Computed values

## gaseous c-C4F7, name: heptafluorocyclobutyl radical
binary-encounter-Bethe (BEB) theory on G0W0 levels//ωB97X-D3(BJ) results
remark: not checked against measurements
100 eV total electron ionisation (EI) cross-section: 13.8 Å²
200 eV total electron ionisation (EI) cross-section: 12.8 Å²
500 eV total electron ionisation (EI) cross-section: 8.53 Å²
1000 eV total electron ionisation (EI) cross-section: 5.45 Å²

## gaseous OsF4, name: osmium tetrafluoride
binary-encounter-Bethe (BEB) theory on G0W0 levels//ωB97X-D3(BJ) results
remark: not checked against measurements; a ground state's spin is unsure
100 eV total electron ionisation (EI) cross-section: 9.51 Å²
200 eV total electron ionisation (EI) cross-section: 8.68 Å²
500 eV total electron ionisation (EI) cross-section: 5.73 Å²
1000 eV total electron ionisation (EI) cross-section: 3.64 Å²

## gaseous InHFCl, name: chlorofluorohydridoindium
binary-encounter-Bethe (BEB) theory on G0W0 levels//ωB97X-D3(BJ) results
remark: not checked against measurements
100 eV total electron ionisation (EI) cross-section: 8.74 Å²
200 eV total electron ionisation (EI) cross-section: 7.42 Å²
500 eV total electron ionisation (EI) cross-section: 4.66 Å²
1000 eV total electron ionisation (EI) cross-section: 2.91 Å²

## gaseous (SiMe2O)3, name: hexamethylcyclotrisiloxane
binary-encounter-Bethe (BEB) theory on G0W0 levels//ωB97X-D3(BJ) results
remark: not checked against measurements
100 eV total electron ionisation (EI) cross-section: 31.6 Å²
200 eV total electron ionisation (EI) cross-section: 25.1 Å²
500 eV total electron ionisation (EI) cross-section: 14.7 Å²
1000 eV total electron ionisation (EI) cross-section: 8.93 Å²

## gaseous OtBu, name: tert-butoxyl radical
binary-encounter-Bethe (BEB) theory on G0W0 levels//ωB97X-D3(BJ) results
remark: not checked against measurements
100 eV total electron ionisation (EI) cross-section: 12.6 Å²
200 eV total electron ionisation (EI) cross-section: 10.2 Å²
500 eV total electron ionisation (EI) cross-section: 6.03 Å²
1000 eV total electron ionisation (EI) cross-section: 3.67 Å²

## gaseous Al(OiPr)3, name: triisopropoxoaluminium
binary-encounter-Bethe (BEB) theory on G0W0 levels//ωB97X-D3(BJ) results
remark: not checked against measurements
100 eV total electron ionisation (EI) cross-section: 33.5 Å²
200 eV total electron ionisation (EI) cross-section: 26.8 Å²
500 eV total electron ionisation (EI) cross-section: 15.9 Å²
1000 eV total electron ionisation (EI) cross-section: 9.63 Å²

## gaseous AsF4, name: arsenic tetrafluoride
binary-encounter-Bethe (BEB) theory on G0W0 levels//ωB97X-D3(BJ) results
remark: not checked against measurements
100 eV total electron ionisation (EI) cross-section: 7.49 Å²
200 eV total electron ionisation (EI) cross-section: 6.88 Å²
500 eV total electron ionisation (EI) cross-section: 4.55 Å²
1000 eV total electron ionisation (EI) cross-section: 2.89 Å²

## gaseous BF3(PMe3), name: trifluoro(trimethylphosphine)boron
binary-encounter-Bethe (BEB) theory on G0W0 levels//ωB97X-D3(BJ) results
remark: not checked against measurements
100 eV total electron ionisation (EI) cross-section: 16.9 Å²
200 eV total electron ionisation (EI) cross-section: 14.2 Å²
500 eV total electron ionisation (EI) cross-section: 8.73 Å²
1000 eV total electron ionisation (EI) cross-section: 5.39 Å²

## gaseous AlH2(vinyl), name: dihydrido(vinyl)aluminium
binary-encounter-Bethe (BEB) theory on G0W0 levels//ωB97X-D3(BJ) results
remark: not checked against measurements
100 eV total electron ionisation (EI) cross-section: 8.74 Å²
200 eV total electron ionisation (EI) cross-section: 6.60 Å²
500 eV total electron ionisation (EI) cross-section: 3.73 Å²
1000 eV total electron ionisation (EI) cross-section: 2.22 Å²

## gaseous CrO2, name: chromium dioxide
binary-encounter-Bethe (BEB) theory on G0W0 levels//ωB97X-D3(BJ) results
remark: not checked against measurements
100 eV total electron ionisation (EI) cross-section: 7.14 Å²
200 eV total electron ionisation (EI) cross-section: 6.28 Å²
500 eV total electron ionisation (EI) cross-section: 4.04 Å²
1000 eV total electron ionisation (EI) cross-section: 2.55 Å²

## gaseous NH2Br, name: bromoamine
binary-encounter-Bethe (BEB) theory on G0W0 levels//ωB97X-D3(BJ) results
remark: not checked against measurements
100 eV total electron ionisation (EI) cross-section: 6.70 Å²
200 eV total electron ionisation (EI) cross-section: 5.19 Å²
500 eV total electron ionisation (EI) cross-section: 2.98 Å²
1000 eV total electron ionisation (EI) cross-section: 1.79 Å²